DFT results

Q: What does r²SCAN give for Hf4O5S3 (R3, no. 146)?
A: The volume is 14.6 Å³ per atom.